{"compound": "Rb2LiYF6", "space_group": "Fm-3m", "method": "r2SCAN meta-GGA", "r2SCAN high-frequency relative permittivity": 2.17}